compound & symmetry & experimental value & method & real part of the refractive index & Δn \\
\hline
LiCdInS$_{2}$ & R3m, #160 & - & PBEsol, of the electrons alone, at long wavelengths & 2.694 & 0.095 \\
potassium methanoate & Imm2, #44 & - & r²SCAN, of the electrons alone, at long wavelengths & 1.431 & 0.165 \\
LuAlF$_{6}$ & I4/m, #87 & - & r²SCAN, of the electrons alone, at long wavelengths & 1.389 & 0.000 \\
TlI-type silver monochloride & - & AgCl (cubic, Fm-3m): refractive index 2.071 (293 K) & r²SCAN, of the electrons alone, at long wavelengths & 2.205 & 0.137 \\